crystal	method	remark	result
a-Ge–Zr–Ti–O (17.3 at.% Ge, 10 at.% Zr, 6 at.% Ti and 66.7 at.% O)	r2SCAN+rVV10	a learned potential made the glass	density 4.398 g/cm³; Young's modulus 82.8 GPa; mean coordination of the cations 4.95; mean bond length 1.923 Å; formation energy -2.56 eV/atom
amorphous Sn57Si25W18 oxide	r2SCAN+rVV10	a learned potential made the glass	density 5.380 g/cm³; Young's modulus 79.4 GPa; mean coordination of the cations 5.07; mean bond length 1.924 Å; formation energy -2.09 eV/atom
a-Al–La–O (24.4 at.% Al, 15.6 at.% La and 60 at.% O)	r2SCAN+rVV10	a learned potential made the glass	density 4.638 g/cm³; Young's modulus 104 GPa; mean coordination of the cations 5.44; mean bond length 2.169 Å; formation energy -3.47 eV/atom
a-Si–B–O (23.6 at.% Si, 11.6 at.% B and 64.7 at.% O)	r2SCAN+rVV10	a learned potential made the glass	density 2.129 g/cm³; Young's modulus 51.2 GPa; mean coordination of the cations 3.65; mean bond length 1.551 Å; formation energy -2.84 eV/atom
a-Si–Mg–O–N (27 at.% Si, 15.2 at.% Mg, 34.6 at.% O and 23.1 at.% N)	HSE06	a learned potential made the glass	calculated gap with tail states 3.97 eV
a-Si–Sr–O–N (27.3 at.% Si, 12.9 at.% Sr, 44.2 at.% O and 15.5 at.% N)	r2SCAN+rVV10	a learned potential made the glass	density 3.327 g/cm³; Young's modulus 85.9 GPa; mean coordination of the cations 4.91; mean bond length 2.099 Å; formation energy -2.60 eV/atom
a-Mg–Si–Al–Ta–O (20 at.% Mg, 12 at.% Si, 4 at.% Al, 4 at.% Ta and 60 at.% O)	r2SCAN	a learned potential made the glass	formation energy -2.947 eV/atom
a-Hf–Al–La–Zr–O (15.2 at.% Hf, 9 at.% Al, 7.6 at.% La, 4.3 at.% Zr and 63.9 at.% O)	r2SCAN with HSE06's shift	a learned potential made the glass	calculated Tauc gap 5.55 eV; refractive index at 633 nm 2.003
a-Sn18.5In17.8O63.7	r2SCAN+rVV10	a learned potential made the glass	density 6.697 g/cm³; Young's modulus 115 GPa; mean coordination of the cations 5.75; mean bond length 2.106 Å; formation energy -1.77 eV/atom
a-La–Si–O (21.8 at.% La, 15.2 at.% Si and 63 at.% O)	r2SCAN	a learned potential made the glass	static dielectric constant 16.4
a-Si–Al–O–N (35.4 at.% Si, 3.1 at.% Al, 33.8 at.% O and 27.7 at.% N)	r2SCAN	a learned potential made the glass	static dielectric constant 6.20
a-GeSbTe (atomic ratio Ge:Sb:Te = 43:25:32)	r2SCAN with HSE06's shift	a learned potential made the glass	refractive index at 1550 nm 5.333
a-GeAsSeS (atomic ratio Ge:As:Se:S = 31:18:10:41)	r2SCAN	a learned potential made the glass	static dielectric constant 10.7
a-GeSiTeSe (atomic ratio Ge:Si:Te:Se = 16:45:20:19)	r2SCAN with HSE06's shift	a learned potential made the glass; this method failed a lab check: Tauc gap, between like materials	calculated Tauc gap 1.10 eV
a-B–K–Si–Al–O (18.3 at.% B, 11.1 at.% K, 9.4 at.% Si, 3.8 at.% Al and 57.4 at.% O)	r2SCAN with HSE06's shift	a learned potential made the glass	calculated Tauc gap 6.71 eV; refractive index at 633 nm 1.487
a-La–Sc–Ti–Zr–O (13 at.% La, 9.6 at.% Sc, 8.5 at.% Ti, 5.9 at.% Zr and 62.9 at.% O)	r2SCAN with HSE06's shift	a learned potential made the glass	calculated Tauc gap 4.64 eV; refractive index at 633 nm 2.116
a-AsSeS (atomic ratio As:Se:S = 35:34:31)	r2SCAN	a learned potential made the glass	static dielectric constant 9.66
a-Y–Hf–O (20.2 at.% Y, 16.5 at.% Hf and 63.3 at.% O)	r2SCAN+rVV10	a learned potential made the glass	density 7.131 g/cm³; Young's modulus 128 GPa; mean coordination of the cations 6.37; mean bond length 2.211 Å; formation energy -3.81 eV/atom
a-SiBN:H (20 at.% Si, 29 at.% B, 21 at.% N and 30 at.% H, mass density 1.978 g cm⁻³)	r2SCAN	a learned potential made the glass	static dielectric constant 8.28
amorphous B61Si39 oxynitride with 11% N	r2SCAN	a learned potential made the glass	static dielectric constant 3.84
a-Si–Ca–O–N (27.5 at.% Si, 16.1 at.% Ca, 27.1 at.% O and 29.3 at.% N)	r2SCAN+rVV10	a learned potential made the glass	density 2.924 g/cm³; Young's modulus 125 GPa; mean coordination of the cations 4.79; mean bond length 2.062 Å; formation energy -2.16 eV/atom
amorphous TiCoTa alloy (atomic ratio Ti:Co:Ta = 57:30:13)	r2SCAN	a learned potential made the glass	density 7.576 g/cm³; mean coordination 12.5; mean bond length 2.790 Å; formation energy -0.0550 eV/atom
amorphous FeGaP alloy (atomic ratio Fe:Ga:P = 83:5:12)	r2SCAN	a learned potential made the glass	density 7.338 g/cm³; mean coordination 12.4; mean bond length 2.579 Å; formation energy -0.0362 eV/atom
a-SiTe (atomic ratio Si:Te = 14:86)	r2SCAN with HSE06's shift	a learned potential made the glass	refractive index at 1550 nm 4.191